DFT results

r2SCAN run on ZnHg3W2O8 (space group #1) finished: cell volume per atom = 15.9 Å³/atom
r2SCAN run on MgScZr2 (space group #99) finished: DOS within ~0.2 eV of EF = 1.170 states/eV per atom, mean magnitude of the group velocity on the Fermi surface = 1.990 10⁵ m/s, ħω_p (directional average) = 2.850 eV, ωp (basal plane) = 3.226 eV, bare c-axis plasma frequency ωp,c = 1.886 eV, ρ × λ (directional average) = 17.23 10⁻¹⁶ Ω m²
LDA run on Lu2AlGaN4 (space group #12) (remark: doubtful) finished: average electron effective mass = 0.33 m_0
HSE06 run on SrMgPd2Zn2 (space group #164) finished: DOS within ~0.2 eV of EF = 0.359 states/eV per atom
rev-vdW-DF2 run on LaY2Cd (space group #123) finished: theoretical bandgap = 0.00 eV
r2SCAN run on KNa2MgH5 (space group Immm) finished: cell volume per atom = 13.9 Å³/atom
PET-OMAD-S (machine-learned potential) run on ZrPd2In (space group #194) finished: bulk modulus B0 = 141 GPa
r2SCAN run on BaLa2Cd (space group #99) finished: crystal density = 5.692 g cm⁻³, average nearest-neighbor distance = 3.492 Å, cell length a = 3.975 Å, c-axis lattice parameter = 9.738 Å, mean bond length between the Cd site and its 13 nearest neighbours = 3.693 Å
rVV10 run on SnSe (space group #156), +1.2% biaxial strain in the (0001) plane (remark: doubtful: it relaxed to a cell whose proportions differ from the given one's by over 8%) finished: DOS within ~0.2 eV of EF = 0.050 states/eV per atom, energy difference ΔE with respect to the unstrained lattice = 1.127 meV per atom, average of the two in-plane principal stresses (tension taken as positive) = 0.547 GPa
RPA@r2SCAN run on V3Cr (space group #123) finished: formation enthalpy = -0.02 eV atom⁻¹
PET-OMat-S (machine-learned potential) run on TiPdGe (space group F-43m) finished: G_VRH = 55.38 GPa, Hill-averaged Young's modulus = 146.2 GPa, single-crystal elastic constant C11 = 181.4 GPa, single-crystal elastic constant C12 = 111.8 GPa, single-crystal elastic constant C44 = 75.59 GPa, Hill-averaged Poisson ratio = 0.320
PBEsol run on Na2TaBiO6 (space group #146), at 8 GPa finished: theoretical minimum vertical band gap = 2.122 eV
WC run on ZnIn2SSe3 (space group #1) finished: average electron effective mass = 0.12 m_0
PBEsol+DMFT run on Ta3NbCo4Ge4 (space group #215) finished: largest persistent d-electron local moment in the paramagnet = 0.000 μ_B, largest instantaneous d-electron local moment = 1.717 μ_B
PBEsol run on Pb2SnSTe2 (space group #8) finished: cell volume per atom = 29.8 Å³/atom
PET-MAD-S 1.6 (machine-learned potential) run on TiCu2Ga (space group P4/mmm) finished: cell volume per atom = 13.6 Å³/atom
sX-LDA run on Li3As (space group Pm-3n) finished: theoretical bandgap = 1.18 eV
r2SCAN run on BaZnBO3F (space group #174), +3% biaxial strain in the (11-20) plane finished: static relative permittivity = 12.2
rev-vdW-DF2 run on SnPbGe2 (space group #156) finished: single-crystal elastic constant C33 = 74.95 GPa, single-crystal elastic constant C44 = 18.97 GPa, Hill-averaged Poisson ratio = 0.264, vL (polycrystal) = 3.308 km/s, transverse sound velocity vt of the polycrystalline aggregate = 1.874 km/s, Debye temperature from elastic constants = 195.0 K
HSE06 run on TiRh2Ge2 (space group #139) (remark: without LO-TO splitting) finished: highest Γ-point phonon frequency = 348 cm^-1
r2SCAN run on Ti3TaC2As2 (space group #156) finished: cell volume per atom = 13.5 Å³/atom
LDA run on Sc3InO6 (space group P-3m1) finished: average electron effective mass = 0.52 m_0
PET-OMAD-S (machine-learned potential) run on La2Ga3C (space group Imm2) finished: bulk modulus B0 = 75 GPa
PET-OMAD-S (machine-learned potential) run on Ta3NbAs4 (space group #5) finished: G_VRH = 86.83 GPa, Hill-averaged Young's modulus = 223.1 GPa, highest Γ-point phonon frequency of the simulation cell = 288.7 cm^-1, formation energy referenced to the I41md phases of NbAs and TaAs = -1.793 meV per atom, Hill-averaged Poisson ratio = 0.284, vL (polycrystal) = 5.040 km/s